{"formula": "ZrRuPdGa", "sg": "No. 119", "case": "(100) facet, film thickness 8.4 Å", "xc": "HSE06", "vacuum work function [eV]": 3.89}
{"formula": "Hf2ZrIrN", "sg": "No. 63", "case": "(110) facet, film thickness 6.2 Å", "xc": "PBEsol", "vacuum work function [eV]": 3.09}
{"formula": "NbSeTe", "sg": "No. 160", "case": "freestanding sheet, 2 layers thick", "xc": "r²SCAN+SOC", "remark": "doubtful", "vacuum work function [eV]": 5.43}
{"formula": "Pd5Te", "sg": "No. 65", "case": "(100) facet, film thickness 8.1 Å", "xc": "PBEsol", "vacuum work function [eV]": 4.91}